Calculated properties

1. amorphous InGaZnO<sub>4</sub> with a low mass density of 4.75 g cm⁻³, Zn atom (bonded to 4 O; 3.59 Å from the defect) at an O vacancy (charge +2; the missing O was bonded to 2 In, 1 Ga and 1 Zn; nearest metals Ga at 2.1 Å, In at 2.2 Å, In at 2.7 Å, Zn at 2.9 Å and Ga at 3.1 Å): HSE06 on r²SCAN geometries (remark: such values missed their lab check; a learned potential made the glass; includes a lasting rearrangement of the glass) quadrupole coupling C_Q of ⁶⁷Zn -18.2 MHz